{"compound": "AlCuNiZr (110)", "space_group": "F-43m", "system": "8.6-Å-thick slab", "method": "mTASK", "vacuum work function [eV]": 3.48}
{"compound": "NiTiSc (10-10)", "space_group": "P-62m", "system": "3.6-Å-thick slab", "method": "DFT-r2SCAN", "remark": "doubtful", "vacuum work function [eV]": 2.91}
{"compound": "Ru5Sc6Ge (001)", "space_group": "Immm", "system": "6.7-Å-thick slab", "method": "r2SCAN+D3(BJ)-ATM+SOC", "vacuum work function [eV]": 4.16}
{"compound": "Ni5Pt4", "system": "(100)-oriented film, ~8 Å slab cut parallel to {110} of the cubic parent structure, with Co occupying the outermost Ni sites", "method": "DFT-PBEsol", "vacuum work function [eV]": 4.80}
{"compound": "Hf3Si (111)", "space_group": "Pm-3m", "system": "4.9-Å-thick slab", "method": "GAM", "vacuum work function [eV]": 4.01}
{"compound": "AlYSi2 (10-11)", "space_group": "P-3m1", "system": "16.9-Å-thick slab", "method": "vdW-DF2", "vacuum work function [eV]": 4.08}
{"compound": "AgBaSi (100)", "space_group": "Immm", "system": "6.7-Å-thick slab", "method": "DFT-r2SCAN", "vacuum work function [eV]": 3.21}
{"compound": "TiMo4", "space_group": "R-3m", "system": "(0001) surface, 18.1 Å film", "method": "DFT-PBEsol", "vacuum work function [eV]": 4.06}
{"compound": "CoPTe (010)", "space_group": "P21/c", "system": "14.4-Å-thick slab", "method": "DFT-PBEsol", "vacuum work function [eV]": 4.80}
{"compound": "NiMoTiHf (110)", "space_group": "P4mm", "system": "6.7-Å-thick slab", "method": "DFT-PBEsol", "vacuum work function [eV]": 4.33}
{"compound": "ordered Hf0.5Zr0.5Ge (010)", "space_group": "Pmc21", "system": "5.3-Å-thick slab", "method": "DFT-r2SCAN", "vacuum work function [eV]": 3.98}
{"compound": "Ni6Ge2Si (10-10)", "space_group": "P-62m", "system": "16.7-Å-thick slab", "method": "DFT-PBEsol", "vacuum work function [eV]": 4.94}
{"compound": "NiRh2Ta (100)", "space_group": "I4/mmm", "system": "5.8-Å-thick slab", "method": "mBEEF", "vacuum work function [eV]": 4.54}
{"compound": "AgAu3Sc2", "system": "(110)-oriented film, approximately 12 Å thick, with Li on the outermost Ag sites", "method": "DFT-HSE06", "vacuum work function [eV]": 4.12}
{"compound": "BaRh2In", "space_group": "R-3m", "system": "(11-20) surface, 4.6 Å film", "method": "DFT-r2SCAN", "vacuum work function [eV]": 3.66}
{"compound": "Zn2AuLa3 (110)", "space_group": "P4/mmm", "system": "5.3-Å-thick slab", "method": "r2SCAN+SOC", "vacuum work function [eV]": 2.80}
{"compound": "Pt2PdSb2 (11-20)", "space_group": "R-3m", "system": "8.0-Å-thick slab", "method": "r2SCAN+SOC", "vacuum work function [eV]": 4.76}
{"compound": "NbIr", "system": "(001) film, about 10 Å thick, with Hf for the outermost Nb", "method": "vdW-DF", "vacuum work function [eV]": 3.63}
{"compound": "Ir5Ru (100)", "space_group": "Cmmm", "system": "5.7-Å-thick slab", "method": "DFT-r2SCAN", "vacuum work function [eV]": 5.29}
{"compound": "Sc3ZnN", "space_group": "R-3c", "system": "(10-10) surface, 7.1 Å film", "method": "BEEF-vdW", "vacuum work function [eV]": 3.31}
{"compound": "HfYP2", "system": "(11-20)-oriented film, film thickness ~8 Å, plane indexed on the ordered lattice, Lu replacing the outermost Y atoms", "method": "DFT-HSE06", "vacuum work function [eV]": 3.78}
{"compound": "ordered CrTeBr0.5I0.5", "system": "Ti substituting for Cr (next to 2 Br and 4 Te) in a sheet, 1/12 substitution", "method": "DFT-PBEsol", "remark": "doubtful", "vacuum work function [eV]": 5.22}
{"compound": "GaY2Te (001)", "space_group": "Cmcm", "system": "6.2-Å-thick slab", "method": "DFT-r2SCAN", "vacuum work function [eV]": 2.99}
{"compound": "Sn2Al2Ba (100)", "space_group": "P4/nmm", "system": "10.1-Å-thick slab", "method": "TASK", "vacuum work function [eV]": 3.42}
{"compound": "MoRuGe", "space_group": "P-6m2", "system": "(11-20) surface, 10.5 Å film", "method": "r2SCAN+D3(BJ)+SOC", "vacuum work function [eV]": 4.64}
{"compound": "PdAu3In2", "space_group": "C2/m", "system": "(100) surface, 12.0 Å film", "method": "HSE12s", "vacuum work function [eV]": 4.38}
{"compound": "Nb2Hf2CN2 (010)", "space_group": "Imm2", "system": "11.2-Å-thick slab", "method": "DFT-r2SCAN", "vacuum work function [eV]": 3.23}
{"compound": "L12 Pd3Fe (311)", "system": "3.5-Å-thick slab", "method": "AM05", "vacuum work function [eV]": 4.33}
{"compound": "Pt2IrY3Mg3 (10-10)", "space_group": "P-62m", "system": "18.9-Å-thick slab", "method": "DFT-r2SCAN", "vacuum work function [eV]": 3.10}
{"compound": "W3Fe (110)", "space_group": "Fm-3m", "system": "4.4-Å-thick slab", "method": "rVV10", "vacuum work function [eV]": 4.90}
{"compound": "V2AlC (vanadium aluminium carbide)", "space_group": "R3m", "system": "(11-20) facet, 8.6-Å-thick slab", "method": "DFT-PBEsol", "vacuum work function [eV]": 3.77}
{"compound": "Sn3Sb2As (001)", "space_group": "I4/mmm", "system": "17.9-Å-thick slab", "method": "HSE12", "remark": "doubtful", "vacuum work function [eV]": 4.34}